First-principles data

1. InGaO3 (Cm, #8), +1.5% (100) biaxial strain: DFT-PBE energy relative to the unstrained structure 2.756 meV/atom, average in-plane normal stress (+ tensile, − compressive) 2.380 GPa
2. α-Sn (Fd-3m), +1.6% uniaxial strain along [001], other dimensions held: PET-OMAD-S (machine-learned potential) energy relative to the unstrained structure 1.654 meV/atom, uniaxial stress σ (positive in tension) 0.911 GPa
3. In3NPAs (P3m1, #156), uniaxial strain ∥ [0001]: +1.5%: PET-OMat-S (machine-learned potential) energy relative to the unstrained structure 1.721 meV/atom, uniaxial stress σ (positive in tension) 1.533 GPa
4. ordered Ga0.4Al0.6 (C2/m, #12), -1.2% (001) biaxial strain: DFT-PBE (remark: doubtful) energy relative to the unstrained structure 1.562 meV/atom
5. Y2Al2GeSi (C2/m), +1.5% biaxial strain in the (100) plane: PET-OMAD-S (machine-learned potential) energy relative to the unstrained structure 5.842 meV/atom, average in-plane normal stress (+ tensile, − compressive) 3.028 GPa
6. alpha-Ta5Si3 (I4/mcm, #140), -0.8% (001) biaxial strain: PET-OMat-S (machine-learned potential) energy relative to the unstrained structure 2.741 meV/atom, average in-plane normal stress (+ tensile, − compressive) -3.451 GPa
7. SnGeSi2O8 (Cmm2), -0.8% biaxial strain in the (100) plane: SevenNet-l3i5 (machine-learned potential) energy relative to the unstrained structure 2.343 meV/atom, average in-plane normal stress (+ tensile, − compressive) -5.011 GPa
8. BiSbTe2 (P3m1, #156), -2.4% (0001) biaxial strain: PBE+D3 energy relative to the unstrained structure 8.946 meV/atom, average in-plane normal stress (+ tensile, − compressive) -1.796 GPa
9. ZnSiO3 (Cm, #8), uniaxial strain ∥ [001]: -1%: DFT-PBEsol energy relative to the unstrained structure 0.276 meV/atom, uniaxial stress σ (positive in tension) -0.808 GPa
10. Ba3Sn2 (P43212), -1.5% uniaxial strain along [001]: MACE-MPA-0 (machine-learned potential) energy relative to the unstrained structure 1.147 meV/atom, uniaxial stress σ (positive in tension) -0.621 GPa
11. Pd3Sn (Pmmn, #59), +1.6% (100) biaxial strain: PET-OMat-S (machine-learned potential) energy relative to the unstrained structure 5.415 meV/atom, average in-plane normal stress (+ tensile, − compressive) 3.137 GPa
12. ordered ZnS0.5Se0.5 (P-4m2, #115), uniaxial strain ∥ [100]: -1%: SevenNet-l3i5 (machine-learned potential) energy relative to the unstrained structure 0.497 meV/atom, uniaxial stress σ (positive in tension) -0.727 GPa